Computed values

## the reaction CHCHCHCHCH* → CHCHCHCHC* + H* on Ir(111)
harmonic transition-state theory on optB88-vdW//rev-vdW-DF2 results
remark: the same calculation in rev-vdW-DF2 missed its lab check on barriers
log10 of the forward rate constant in s⁻¹ (200 °C): 9.5
log10 of the forward rate constant in s⁻¹ (300 °C): 10.2
log10 of the forward rate constant in s⁻¹ (400 °C): 10.6
log10 of the backward rate constant in s⁻¹ (300 °C, per site at unit coverages): 7.3

## surface reaction CH3C(CH2)NC(CH3)N_ads → CH3C(CH2)N_ads + CH3CN_ads over Cu(111)
harmonic transition-state theory on rev-vdW-DF2 results
remark: this method missed its lab check on barriers
log10 of the forward rate constant in s⁻¹ (200 °C): 1.6
log10 of the forward rate constant in s⁻¹ (300 °C): 3.7
log10 of the forward rate constant in s⁻¹ (400 °C): 5.2
log10 of the backward rate constant in s⁻¹ (300 °C, per site at unit coverages): 7.5

## H atom transfer from adsorbed CH2NH2 to the Si-terminated NiSi2(111) surface, leaving CHNH2*
harmonic transition-state theory on r²SCAN+rVV10//rev-vdW-DF2 results
remark: the same calculation in rev-vdW-DF2 missed its lab check on barriers
log10 of the forward rate constant in s⁻¹ (200 °C): -0.6
log10 of the forward rate constant in s⁻¹ (300 °C): 1.7
log10 of the forward rate constant in s⁻¹ (400 °C): 3.4
log10 of the backward rate constant in s⁻¹ (300 °C, per site at unit coverages): 6.1

## ligand-dissociation step Ru(CH2C(CH)CH2)* ⟶ Ru* + CH2C(CH)CH2* at the Ru(0001) surface
harmonic transition-state theory on RPBE//rev-vdW-DF2 results
log10 of the forward rate constant in s⁻¹ (200 °C): 5.6
log10 of the forward rate constant in s⁻¹ (300 °C): 7.0
log10 of the forward rate constant in s⁻¹ (400 °C): 7.9
log10 of the backward rate constant in s⁻¹ (300 °C, per site at unit coverages): 8.9

## Si3H8(a) → SiH3SiH2SiH2(a) + H(a) on Si-terminated t-MoSi2(112) predosed to a coverage of 12.1 O atoms/nm², surface cell area 1.24 nm²
harmonic transition-state theory on r²SCAN+rVV10//rev-vdW-DF2 results
remark: the same calculation in rev-vdW-DF2 missed its lab check on clean surfaces' barriers; the surface itself rearranges; the layer has a lower arrangement that the search missed; may include a further rebuilding of the surface; the saddle is mainly another motion than the bond's breaking
log10 of the forward rate constant in s⁻¹ (200 °C): 5.2
log10 of the forward rate constant in s⁻¹ (300 °C): 6.4
log10 of the forward rate constant in s⁻¹ (400 °C): 7.2
log10 of the backward rate constant in s⁻¹ (300 °C, per site at unit coverages): 3.4

## the reaction cyclo[C(CC)CCH(O)CCHCH]* → cyclo[CCCH(O)CCHCH]* + C2* on Mo(111)
harmonic transition-state theory on r²SCAN+rVV10//rev-vdW-DF2 results
remark: the same calculation in rev-vdW-DF2 missed its lab check on barriers; the saddle has no imaginary mode on a rigid slab; the barrier may be too low, as DFT didn't follow the whole path
log10 of the forward rate constant in s⁻¹ (200 °C): 3.1
log10 of the forward rate constant in s⁻¹ (300 °C): 4.8
log10 of the forward rate constant in s⁻¹ (400 °C): 6.0
log10 of the backward rate constant in s⁻¹ (300 °C, per site at unit coverages): 4.2

## dissociation step *Al(C2H5)3I → *Al(C2H5)2I + *C2H5 on the Al-terminated (001) facet of theta-phase CuAl2
harmonic transition-state theory on RPBE//rev-vdW-DF2 results
remark: the saddle is mainly another motion than the bond's breaking
log10 of the forward rate constant in s⁻¹ (200 °C): 8.0
log10 of the forward rate constant in s⁻¹ (300 °C): 8.7
log10 of the forward rate constant in s⁻¹ (400 °C): 9.2
log10 of the backward rate constant in s⁻¹ (300 °C, per site at unit coverages): 4.2

## Ta(NH)Br5(ads) → Ta(NH)Br4(ads) + Br(ads) on ε-TaN(10-11) (N termination)
harmonic transition-state theory on rev-vdW-DF2 results
remark: this method missed its lab check on barriers
log10 of the forward rate constant in s⁻¹ (200 °C): 12.0
log10 of the forward rate constant in s⁻¹ (300 °C): 12.1
log10 of the forward rate constant in s⁻¹ (400 °C): 12.1
log10 of the backward rate constant in s⁻¹ (300 °C, per site at unit coverages): -13.9

## reaction CoCp(CO)2* → Co(CO)2* + (Cp)* on Si-terminated CoSi2(111)
harmonic transition-state theory on rev-vdW-DF2 results
remark: this method missed its lab check on barriers; DFT didn't follow the whole path
log10 of the forward rate constant in s⁻¹ (200 °C): 6.7
log10 of the forward rate constant in s⁻¹ (300 °C): 7.9
log10 of the forward rate constant in s⁻¹ (400 °C): 8.7
log10 of the backward rate constant in s⁻¹ (300 °C, per site at unit coverages): -1.0
log10 of the reaction probability per collision from the gas (300 °C): -0.1

## reaction SiCl3CH2CHCH2(a) → SiCl2CH2CHCH2(a) + Cl(a) on PtSi(011), Si termination, b < a < c axis convention
harmonic transition-state theory on optB88-vdW//rev-vdW-DF2 results
remark: the same calculation in rev-vdW-DF2 missed its lab check on barriers
log10 of the forward rate constant in s⁻¹ (200 °C): 2.8
log10 of the forward rate constant in s⁻¹ (300 °C): 4.6
log10 of the forward rate constant in s⁻¹ (400 °C): 5.9
log10 of the backward rate constant in s⁻¹ (300 °C, per site at unit coverages): -3.6
log10 of the reaction probability per collision from the gas (300 °C): -0.1

## I atom transfer from adsorbed TiI2 to the Al-terminated Al3Ti(110) surface, leaving TiI*
harmonic transition-state theory on optB88-vdW//rev-vdW-DF2 results
remark: the same calculation in rev-vdW-DF2 missed its lab check on barriers; the program warned about an electronic state
log10 of the forward rate constant in s⁻¹ (200 °C): 5.3
log10 of the forward rate constant in s⁻¹ (300 °C): 6.5
log10 of the forward rate constant in s⁻¹ (400 °C): 7.3
log10 of the backward rate constant in s⁻¹ (300 °C, per site at unit coverages): 11.4

## H atom transfer from adsorbed N(CH3)2 to the Si-terminated NbSi2(10-12) surface, leaving CH3NCH2*
harmonic transition-state theory on RPBE//rev-vdW-DF2 results
log10 of the forward rate constant in s⁻¹ (200 °C): -1.1
log10 of the forward rate constant in s⁻¹ (300 °C): 1.4
log10 of the forward rate constant in s⁻¹ (400 °C): 3.1
log10 of the backward rate constant in s⁻¹ (300 °C, per site at unit coverages): 3.9